Computed values

Task: estimate the DFT (r2SCAN) result for Ag2MgGeSe3Te in #8.
Answer: D_calc 5.159 g/cc, mean NN distance 2.504 Å, a 8.492 Å, b-axis lattice constant 8.332 Å, c 7.449 Å and ∠(a, c) of the conventional cell 124.2 °

Task: estimate the DFT (PBEsol) result for SrLa3Mg4 in #123.
Answer: D_calc 4.028 g/cc, mean NN distance 3.411 Å, a 5.596 Å, c 7.918 Å and average La-site bond length (8 nearest neighbors) 3.417 Å

Q: What does DFT (PBEsol) give for HfTiPd4 in #123?
A: The D_calc is 11.50 g/cc and the mean NN distance is 2.710 Å.

Q: What does DFT (PBEsol) give for Cd2Au2AsSb in P3m1?
A: The D_calc is 10.39 g/cc, the mean NN distance is 2.756 Å, the a is 4.390 Å and the average Cd-site bond length (14 nearest neighbors) is 3.330 Å.

Q: What does DFT (r2SCAN) give for YTaGe in #129?
A: The D_calc is 8.998 g/cc, the mean NN distance is 2.841 Å, the a is 4.030 Å, the c is 7.785 Å and the average Ta-site bond length (8 nearest neighbors) is 2.816 Å.

Q: What does DFT (PBEsol) give for CsUAuS3 in #63?
A: The D_calc is 7.066 g/cc, the mean NN distance is 2.655 Å, the a is 4.014 Å, the b-axis lattice constant is 15.27 Å, the c is 10.18 Å and the first-shell ⟨d⟩ at the S site is 2.614 Å.

Q: What does r2SCAN+rVV10 give for NiGeSe2 in P4/nmm?
A: The D_calc is 5.692 g/cc, the mean NN distance is 2.412 Å, the a is 4.510 Å, the c is 8.297 Å and the average Se-site bond length (4 nearest neighbors) is 2.493 Å.

Q: What does DFT (r2SCAN) give for SnPbGe3Si in Cc?
A: The D_calc is 5.869 g/cc, the mean NN distance is 2.528 Å, the a is 7.357 Å, the b-axis lattice constant is 12.74 Å, the c is 7.355 Å and the ∠(a, c) of the conventional cell is 110.1 °.

Task: estimate the DFT (PBEsol) result for La4AsS7 in P-4m2.
Answer: D_calc 5.382 g/cc, mean NN distance 2.870 Å, a 3.974 Å, c 16.70 Å and first-shell ⟨d⟩ at the S site 2.921 Å

Task: estimate the DFT (r2SCAN) result for CaZrN2 in I41/amd.
Answer: D_calc 5.027 g/cc, mean NN distance 2.241 Å, a 4.691 Å, c 9.568 Å and average Zr-site bond length (6 nearest neighbors) 2.303 Å

Task: estimate the DFT (PBEsol) result for Mn3Pt in #194.
Answer: D_calc 13.01 g/cc, mean NN distance 2.401 Å, a 5.151 Å, c 4.000 Å and average Pt-site bond length (12 nearest neighbors) 2.577 Å

Task: estimate the DFT (r2SCAN) result for LaFeSe3 in Pnma (spins alternating (110) planes).
Answer: D_calc 6.022 g/cc and mean NN distance 2.634 Å

Q: What does DFT (r2SCAN) give for Ta3W2Si3 in #44?
A: The D_calc is 13.02 g/cc, the mean NN distance is 2.655 Å, the a is 3.276 Å, the b-axis lattice constant is 4.128 Å, the c is 18.77 Å and the first-shell ⟨d⟩ at the Si site is 2.842 Å.

Task: estimate the DFT (r2SCAN) result for Zr15Ru in #221.
Answer: D_calc 6.798 g/cc, mean NN distance 2.955 Å, a 7.107 Å and first-shell ⟨d⟩ at the Zr site 3.231 Å

Q: What does DFT (PBEsol) give for SrMgF4 in I41/a?
A: The D_calc is 3.705 g/cc, the mean NN distance is 2.002 Å, the a is 5.421 Å, the c is 11.46 Å and the average Mg-site bond length (4 nearest neighbors) is 1.909 Å.
When SrMgF4 (Cmcm) is measured, the density is 3.9 g/cm³ (X-ray density, X-ray powder diffraction).

Q: What does DFT (PBEsol) give for KNi2Te2 in #139?
A: The D_calc is 5.958 g/cc, the mean NN distance is 2.700 Å, the a is 4.045 Å, the c is 14.03 Å and the average Te-site bond length (4 nearest neighbors) is 2.496 Å.

Q: What does DFT (r2SCAN) give for Mg3AuIn2 in #123?
A: The D_calc is 6.603 g/cc, the mean NN distance is 2.970 Å, the a is 3.324 Å, the c is 11.37 Å and the first-shell ⟨d⟩ at the Mg site is 3.123 Å.

Q: What does DFT (r2SCAN) give for Sc3Zn2Si4 in C2/m?
A: The D_calc is 4.162 g/cc, the mean NN distance is 2.509 Å, the a is 10.30 Å, the b-axis lattice constant is 3.924 Å, the c is 7.974 Å and the ∠(a, c) of the conventional cell is 110.6 °.

Task: estimate the DFT (r2SCAN) result for TlAu2PO4 in #121.
Answer: D_calc 9.599 g/cc, mean NN distance 1.931 Å, a 5.820 Å, c 7.081 Å and average Tl-site bond length (18 nearest neighbors) 3.223 Å

Task: estimate the DFT (r2SCAN) result for Sr2MoRhO6 in #148.
Answer: D_calc 6.251 g/cc, mean NN distance 2.068 Å, a 5.661 Å, c 13.50 Å and average Mo-site bond length (6 nearest neighbors) 1.942 Å

Q: What does r2SCAN+D3(BJ) give for PO2 in #14?
A: The D_calc is 2.829 g/cc, the mean NN distance is 1.492 Å, the a is 6.029 Å, the b-axis lattice constant is 5.573 Å, the c is 4.701 Å and the ∠(a, c) of the conventional cell is 110.6 °.
When PO2 (phase not stated) is measured, the density is 2.537 g/cm³ (single crystal, 295.8 K).

Task: estimate the DFT (PBEsol) result for Fe7Ir3PdNi3 in P4mm.
Answer: D_calc 12.38 g/cc, mean NN distance 2.527 Å, a 2.598 Å, c 24.83 Å and average Ir-site bond length (12 nearest neighbors) 2.595 Å

Q: What does DFT (r2SCAN) give for AuPd5Sn6 in P-3m1?
A: The D_calc is 9.685 g/cc, the mean NN distance is 2.750 Å, the a is 4.114 Å, the c is 16.86 Å and the average Pd-site bond length (8 nearest neighbors) is 2.759 Å.

Q: What does DFT (r2SCAN) give for Sn3Ti3CoSeS in #174?
A: The D_calc is 6.589 g/cc, the mean NN distance is 2.559 Å, the a is 6.906 Å, the c is 4.086 Å and the average Sn-site bond length (11 nearest neighbors) is 3.029 Å.